a mean-field microkinetic model on optB88-vdW//rev-vdW-DF2 (worse than guessing on published processes) gives thermally activated ALD of PtSi using Pt(CH3)2(CO)2/SiH2I2 cycles on PtSi(011) terminated by silicon (cell edges b < a < c) (doses: 10 Pa for 2 s then 100 Pa for 10 s, with 5 s purges) (remark: this model missed its lab check; growth from the precursor alone may be false; the model has no sink for the precursor's carbon, so any that stays limits growth; saturation is unsure, as dense layers rebuild the surface; unlimited, CVD-like growth from an endless supply of gas, off the film's composition, with solid C favoured) a net growth per cycle (GPC) of Pt at 300 °C of 1.3 atoms/nm², a net growth per cycle (GPC) of Si at 300 °C of 0.033 atoms/nm², a net growth per cycle (GPC) of Pt at 400 °C of 9.2 atoms/nm² and a net growth per cycle (GPC) of Si at 400 °C of 0.84 atoms/nm².